DFT results

BFeTa (space group P-62m); r2SCAN; energy gain of noncollinear order over the lowest collinear state 16.9 meV per magnetic atom; frozen-geometry noncollinear (NCL) energy gain 18.2 meV per magnetic atom; E(lowest coplanar or collinear) − E(noncoplanar) 0.0 meV per magnetic atom; E(trial's own order) − E(lowest order found, collinear or not) 16.9 meV per magnetic atom; ∠(Si, Sj) for the closest spins that are neither parallel nor antiparallel 120 °; resultant moment per magnetic site with spin orientations relaxed 0.00 μ_B
InSbSe (space group Pnma), element: Se; r2SCAN+rVV10; surface selenium vacancy formation energy 1.55 eV
GaLaTe2 (space group Cmcm), neutral Ga vacancy defect (Vac_Ga); r2SCAN+rVV10; total magnetic moment change ΔM upon vacancy formation 0.00 μ_B
perovskite ErO3V; r2SCAN; bulk modulus B 206 GPa
Ba2GaHO14P4 (space group P-1); DD-r2SCANH with spin-orbit coupling; calculated band gap 9.60 eV
Sr2ZnN2 (space group I4/mmm); r2SCAN+rVV10; crystallographic density Dx 4.75 g cm⁻³; energy above the lowest-energy combination of other phases -144 meV/atom; atomization energy per atom 3.79 eV per atom
Ca2CrNbO6 (space group P21/c); r2SCAN; average volume per atom 11.4 Å³ per atom
Bi3FeNb12O36 (10-1) (space group P1); r2SCAN; γ_surf 0.88 J m-2
TbMo2Al4 (space group I4/mmm), (321) surface; r2SCAN; WF 3.94 eV
B4Co4N3Y3 (space group I4/mmm); r2SCAN; total magnetic moment per atom 0.00 Bohr magnetons per atom
Cu6Dy3Sn5 (010) (space group Immm); r2SCAN+rVV10; γ_surf 1.26 J m-2
AsBiCdSn (space group R3m); r2SCAN+rVV10; ΔEf 0.10 eV per atom